Task: estimate the r²SCAN result for Ta2VRu3 in Pmma.
Answer: nearest neighbours (V–Ru) 2.53 Å and nearest neighbours (Ta–Ru) 2.65 Å

Measurements on NbGe2 (CrSi2 type, P6222) find a density of 8.2 g/cm³ (x-ray density).
Task: estimate the r²SCAN result for NbGe2 in I4/mmm.
Answer: shear modulus 124 GPa, Young's modulus 292 GPa, Poisson ratio 0.18, density 8.11 g/cm³, hydrostatic bulk modulus 151 GPa and universal anisotropy index 0.69

Task: estimate the r²SCAN+rVV10 result for MgSnAsP in Cc.
Answer: field gradient Vzz (As) -21.5 ×10²¹ V/m², field gradient's asymmetry (As) 0.65, quadrupole coupling size (As) 162 MHz, highest NQR line (As) 86.4 MHz, field gradient Vzz (P) -8.38 ×10²¹ V/m² and field gradient's asymmetry (P) 0.78

Q: What does r²SCAN+U give for scandium chromite (ScCrO3) in P213?
A: The energy above hull is 87 meV/atom and the density is 4.46 g/cm³.

Task: estimate the r²SCAN+rVV10 result for TlCuAsBr6 in C2.
Answer: nearest neighbours (Cu–Br) 2.38 Å, nearest neighbours (As–Br) 2.43 Å and nearest neighbours (Tl–Br) 3.23 Å

Q: What does r²SCAN+rVV10 give for Al2TeSCl2 in Cm?
A: The mean electron mass is 0.49 electron masses.

Task: estimate the r²SCAN+rVV10 result for Hg3ZrSe2Cl6 in P21/c.
Answer: elastic constant (C44) 11.5 GPa, elastic constant (C55) 12.2 GPa, elastic constant (C66) 14.2 GPa, elastic constant (C15) -3.0 GPa, elastic constant (C25) -9.6 GPa and elastic constant (C35) 4.0 GPa

Task: estimate the r²SCAN result for CrRh3Ga2 in P-3m1.
Answer: net moment 0.0 μB per atom

Task: estimate the r²SCAN result for HfZrMnFe in F-43m.
Answer: site moments (Hf) -0.50 μB, site moments (Zr) -0.55 μB, site moments (Mn) 3.46 μB and site moments (Fe) 2.31 μB

Q: What does HSE give for AgUF6 in P42/mcm?
A: The calculated band gap is 3.8 eV.

Q: What does r²SCAN+rVV10 shifted to the HSE06 gap give for C22H12Cl2 in P21/c?
A: The refractive index at long wavelengths is 2.27, the electronic permittivity is 5.17, the refractive index at 589 nm is 2.24, the birefringence at long wavelengths is 0.229, the birefringence at 589 nm is 1.162 and the onset of direct absorption at 1 per μm is 1.06 eV.

Task: estimate the r²SCAN result for CoAuS2 in P2/c.
Answer: shear modulus 50.4 GPa, Young's modulus 132 GPa, Poisson ratio 0.31, density 8.00 g/cm³, hydrostatic bulk modulus 113 GPa and universal anisotropy index 0.84

Q: What does r²SCAN give for CsCdHfF7 in Cmcm?
A: The electrons per atom (filled shells, Cs 5p) is 6.0, the band centre from the valence band top (filled shells, Cs 5p) is -4.18 eV, the electrons per atom (filled shells, Cd 4d) is 10, the band centre from the valence band top (filled shells, Cd 4d) is -4.66 eV, the electrons per atom (filled shells, Hf 5d) is 1.4 and the band centre from the valence band top (filled shells, Hf 5d) is -2.88 eV.

Task: estimate the r²SCAN+U result for Li4Ni5Co3O16 in Cm.
Answer: mean Bader charge (Li) 0.89 e, mean Bader charge (Ni) 1.49 e, mean Bader charge (Co) 1.67 e and mean Bader charge (O) -1.00 e

Task: estimate the r²SCAN+U result for NaPuSn2Cl8 in P-1.
Answer: mean Bader basin volume (Na) 10.0 Å³, mean Bader basin volume (Pu) 21.0 Å³, mean Bader basin volume (Sn) 24.2 Å³ and mean Bader basin volume (Cl) 34.4 Å³

Task: estimate the r²SCAN result for BaPb3Br4F4 in P4mm.
Answer: distance to the next valence band 0.10 eV

Task: estimate the r²SCAN+rVV10 result for RbK2MnS4 in I-42m.
Answer: distance to the next valence band of its spin 0.00 eV

Q: What does r²SCAN give for Cs2KTlF6 in C2/m?
A: The field gradient Vzz (Cs) is -0.93 ×10²¹ V/m², the field gradient's asymmetry (Cs) is 0.57, the quadrupole coupling size (Cs) is 0.077 MHz, the highest NQR line (Cs) is 0.016 MHz, the field gradient Vzz (K) is 0.20 ×10²¹ V/m² and the field gradient's asymmetry (K) is 0.78.

Task: estimate the r²SCAN result for Ca5Au2Bi in I4/mcm.
Answer: mean Bader basin volume (Ca) 17.3 Å³, mean Bader basin volume (Au) 43.8 Å³ and mean Bader basin volume (Bi) 62.2 Å³

Task: estimate the r²SCAN result for Sc4Ru7As6 in Im-3m.
Answer: states at the Fermi level 0.57 per eV per atom

Q: What does r²SCAN give for Rb3KBi2O5 in Cm?
A: The nearest neighbours (Bi–O) is 2.02 Å, the nearest neighbours (K–O) is 2.63 Å and the nearest neighbours (Rb–O) is 2.75 Å.

Q: What does r²SCAN+rVV10 give for C4H4Al2Br6N2 in P21/c?
A: The electrons per atom (filled shells, Al 3p) is 1.0, the band centre from the valence band top (filled shells, Al 3p) is -2.35 eV, the electrons per atom (filled shells, C 2p) is 2.4, the band centre from the valence band top (filled shells, C 2p) is -5.41 eV, the electrons per atom (filled shells, N 2p) is 3.1 and the band centre from the valence band top (filled shells, N 2p) is -5.44 eV.

Task: estimate the r²SCAN result for PtInGa in Pnma.
Answer: interband ε2 (0.5 eV) 46, interband ε2 (0.75 eV) 29, interband ε2 (1 eV) 25, interband ε2 (1.25 eV) 18, interband ε2 (1.5 eV) 10 and interband ε2 (2 eV) 5.6

Q: What does r²SCAN give for TaV2N in C2/m?
A: The unscreened plasma energy of free electrons is 4.08 eV, the least unscreened plasma energy over polarisations is 3.81 eV, the lowest plasmon is 20.20 eV, the sunlight absorbed by an opaque piece is 41 %, the daylight through a 10 nm film is 17 % and the width of hyperbolic range is 0.00 eV.